- SrZrNi₄P₄ (C2/m): PBEsol average DOS within approximately ±0.4 eV of the Fermi level 0.363 states/eV per atom
- CuSn3O4 (Pmm2), neutral Sn vacancy (site 2 of 2), 32-atom cell: PBE+D3(BJ) average DOS within approximately ±0.4 eV of the Fermi level 0.229 states/eV per atom
- ordered Zr₀.₅Ti₀.₅Mg₀.₇₅Cd₀.₂₅ (I4mm): PBE average DOS within approximately ±0.4 eV of the Fermi level 0.749 states/eV per atom
- KCu₄S₃ (P4/mmm), point defect Br_S (8-fold site), 1 in every 12 substituted: PBE (remark: doubtful) average DOS within approximately ±0.4 eV of the Fermi level 0.335 states/eV per atom
- WMo₂ (C2/m): r2SCAN average DOS within approximately ±0.4 eV of the Fermi level 0.524 states/eV per atom
- Ba2FeNbO6 (P4/mmm), F substituting for O (next to 1 Nb), 16.7% F: RPBE average DOS within approximately ±0.4 eV of the Fermi level 0.244 states/eV per atom, DOS spin polarization near E_F -56.95 %, cell spin magnetic moment 3.629 μB, largest single-site spin moment (m_max) 3.070 μB
- W3Mo5 (Pmmm), neutral Mo vacancy (site 1 of 4), 32-atom cell: r2SCAN average DOS within approximately ±0.4 eV of the Fermi level 0.551 states/eV per atom
- ThCr2Si2-type BaRh2As2 (I4/mmm), P substituting for As, 1 in 10: LAK average DOS within approximately ±0.4 eV of the Fermi level 0.656 states/eV per atom